Calculated properties

crystal	system	theory	remark	height of the monolayer's topmost atom above that of the uncoated surface, excluding hydrogen atoms [Å]
unmodified iridium (111)	ordered monolayer of the phosphonic acid C6H7O3P (R-PO(OH)2 → RPO3* + H2, R = phenyl), 4.49 molecules per nm², 2 per cell	rev-vdW-DF2	this kind of calculation missed its lab check	7.1
unmodified gold (111)	ordered monolayer of the carboxylic acid C12H24O2 (R-COOH → RCOO* + ½ H2, R = undecyl), 5.49 molecules per nm², 2 per cell	rev-vdW-DF2	this kind of calculation missed its lab check; without the herringbone reconstruction	15.3
clean AlN(10-10) surface	ordered monolayer of the thiol C12H10S (R-SH → RS* + H*, R = biphenyl-4-yl, H* on a surface anion), 4.32 molecules per nm², 2 per cell	rev-vdW-DF2	this kind of calculation missed its lab check	9.5
clean GaN(10-10) surface	ordered monolayer of the phosphonic acid C6H2F5O3P (R-PO(OH)2 → RPO3H* + H*, R = pentafluorophenyl, H* on a surface anion), 3.04 molecules per nm², 1 per cell	rev-vdW-DF2	this kind of calculation missed its lab check; protons moved, so the layer isn't quite the equation's product	7.6
unmodified nickel (111)	ordered monolayer of the carboxylic acid C13H10O2 (R-COOH → RCOO* + ½ H2, R = biphenyl-4-yl), 3.85 molecules per nm², 2 per cell	rev-vdW-DF2	this kind of calculation missed its lab check	10.1
bare rutile TiO2(110)	ordered monolayer of the phosphonic acid C2H7O3P (R-PO(OH)2 → RPO3H* + H*, R = ethyl, H* on a surface anion), 3.49 molecules per nm², 2 per cell	rev-vdW-DF2	this kind of calculation missed its lab check; sensitive to the slab's thickness; protons moved, so the layer isn't quite the equation's product	3.3
bare Ru(0001)	ordered monolayer of the amine C18H39N (R-NH2 → RNH2*, R = octadecyl), 5.29 molecules per nm², 1 per cell	rev-vdW-DF2	this kind of calculation missed its lab check	25.1
unpassivated (010) face of β-Ga2O3	ordered monolayer of the alcohol C10H5F17O (R-OH → RO* + H*, R = 1H,1H,2H,2H-perfluorodecyl, H* on a surface anion), 1.46 molecules per nm², 1 per cell	rev-vdW-DF2	this kind of calculation missed its lab check; includes a rearrangement of the surface	6.2
bare Ag(111)	ordered monolayer of the alkyne C10H18 (R-C≡CH → RCC* + ½ H2, R = octyl), 3.97 molecules per nm², 2 per cell	rev-vdW-DF2	this kind of calculation missed its lab check	9.3